DFT results

HISS run on WN2 (tungsten nitride) (P6422, No. 181), (10-11) facet, 15.8 Å thick film finished: computed smallest direct gap = 1.293 eV
HSEsol run on YCoSb2 (yttrium cobalt antimonide) (P4/nmm, No. 129), (101) facet, 7.8 Å thick film (remark: doubtful: it includes the strain energy of another functional's geometry) finished: surface energy = 0.93 J/m²
r²SCAN run on Pt2PdNi6 (P42/mnm), (100) surface, 3.8 Å film finished: work function = 4.57 eV
HSE06 run on Ag-Cu-Au-Sn compound AgCu3Au4Sn4 (C2/m, No. 12), (010) facet, 13.1 Å thick film (remark: doubtful: the k-mesh, or the interpolation on it, may be too coarse) finished: work function = 4.64 eV
PET-MAD-S 1.6 (machine-learned potential) run on RbPtF6 (rubidium platinum fluoride) (R-3m, No. 166) finished: volume = 16.2 Å³ per atom
PBEsol run on Fe5Zn (Cmmm), (010) surface, 11.8 Å film finished: surface energy = 2.98 J/m²
OFR2 run on CuCo2Te4 (copper cobalt telluride) (I41/amd, No. 141), P_Te defect, 1 in every 16 substituted finished: density of states within about 0.4 eV of the Fermi level = 0.410 states/eV per atom
HSE06 run on K2Ag2ZrS4 (potassium silver zirconium sulfide) (C2, No. 5) finished: computed widest gap near the Fermi level = 2.909 eV, computed gap between filled and empty levels = 2.909 eV
PBEsol run on NdFe2Si2 (I4/mmm), (101) surface, 3.7 Å film (remark: doubtful) finished: spin polarisation near the Fermi level = 44.39 %
LC-ωPBE run on ZnAl2Se4 (P-42m), Cu substituting for Zn, 1 in 8 (remark: doubtful) finished: computed widest gap near the Fermi level = 4.967 eV, computed gap between filled and empty levels = 4.967 eV; vs observed: undoped ZnAl2Se4 (phase not stated): band gap 3.68 eV (single crystal, 10 K, direct, A exciton series limit, E||c, excitonic reflection spectra)
r²SCAN run on Al2PAs (P-6m2), (11-20) surface, 5.5 Å film finished: electron affinity = 5.59 eV
PBEsol run on ordered In0.25Ga0.75 (P4mm, No. 99), Sn_In defect, 1 in every 8 substituted (remark: doubtful) finished: density of states within about 0.4 eV of the Fermi level = 0.372 states/eV per atom
r2SCAN+SOC run on Ta-W-Mo compound TaW3Mo4 (Pmmm, No. 47), Re_W defect (site 2 of 2), 1 in every 12 substituted finished: substitution energy = 0.01 eV
HSE06 run on ZnAlNO (Pca21, No. 29), (100) facet, 8.2 Å thick film finished: surface energy = 1.60 J/m²
r2SCAN+D3(BJ) run on PdSnSe4 (palladium tin selenide) (C2/m, No. 12) finished: volume = 23.3 Å³ per atom
SevenNet-l3i5 (machine-learned potential) run on Co-Mg-Al compound Co2MgAl (I4/mmm, No. 139) finished: bulk modulus = 148 GPa
PBEsol run on Y4ScSb5 (yttrium scandium antimonide), (100) film, ≈14-Å-thick layer, film plane {310} in the underlying cubic frame, outermost Y exchanged for Lu finished: mean distance to the nearest neighbour = 2.944 Å, height between the outermost atoms = 13.79 Å, distance from a replaced site to the nearest atom of the rest of the film = 2.862 Å
HSE12 run on La-Y-Mg-Cd compound LaYMg4Cd2 (P4/mmm, No. 123) finished: bulk modulus = 45 GPa
HISS+SOC run on InAl2AsSb2 (Imm2, No. 44) finished: computed smallest direct gap = 1.640 eV
PET-OMat-S (machine-learned potential) run on Cs4TeHI (I4mm, No. 107), (100) facet, 8.5 Å thick film finished: surface energy = 0.16 J/m²
r²SCAN run on orthorhombic BiMnO3 finished: magnetic moment = 0.80 μB per atom; vs observed: BiMnO3 (perovskite): saturation moment per atom 0.72 μB
HSE06 run on SrO6Cl2 (Fdd2, No. 43), Br_Cl defect, 1 in every 8 substituted (remark: doubtful: it includes the strain energy of another functional's geometry) finished: substitution energy = 0.66 eV
r2SCAN+D4 run on ordered Cs0.5Rb0.5LaO2 (P-6m2, No. 187), (11-20) facet, 7.4 Å thick film finished: surface energy = 0.74 J/m²
HISS run on Nb-Rh-In compound NbRh5In4 (P4/mmm, No. 123) finished: density of states within about 0.2 eV of the Fermi level = 0.396 states/eV per atom
PBEsol run on Hf-Sn compound Hf2Sn (I4/mcm, No. 140), (101) facet, 12.9 Å thick film finished: work function = 3.74 eV
HSE06 run on BaAu2SnS4 (C2221), V substituting for Sn, 1 in 4 finished: lattice constant a = 6.556 Å, lattice constant b = 11.23 Å, lattice constant c = 11.41 Å, mean distance from the doped site to its 4 nearest neighbours = 2.239 Å, change in volume per atom = -0.751 %
r²SCAN run on U-Au-Sn compound UAu2Sn (R-3m, No. 166), Al_Sn defect, 1 in every 8 substituted (remark: doubtful: the cells may be in different spin or electronic states, so their differences needn't come from the stated change) finished: density of states within about 0.4 eV of the Fermi level = 0.635 states/eV per atom, largest spin moment on one atom = 2.569 μB
HSE06 run on K2AcBiSe4 (potassium actinium bismuth selenide) (P2/m, No. 10), Sr_Ac defect, 1 in every 4 substituted finished: computed widest gap near the Fermi level = 2.212 eV, computed gap between filled and empty levels = 0.000 eV
HSE06 run on Ba2InSbSe5 (P21) finished: computed widest gap near the Fermi level = 1.492 eV, computed gap between filled and empty levels = 1.492 eV; vs observed: Ba2InSbSe5 (orthorhombic): band gap 1.92 eV
WC run on h-WO3 (P6/mmm, No. 191), Ti_W defect, 16.7% Ti-doped finished: net spin moment of the cell = 0.001 μB, largest spin moment on one atom = 0.000 μB
r²SCAN run on Ti5Mn4Fe (P4/mmm) (remark: doubtful) finished: formation energy = -0.16 eV per atom
HSE06 run on In6AlPSb6 (P1), neutral Al-on-Sb antisite (site 4 of 6), 28-atom cell, from the pure elements (remark: doubtful: it includes the strain energy of another functional's geometry) finished: formation energy = 2.43 eV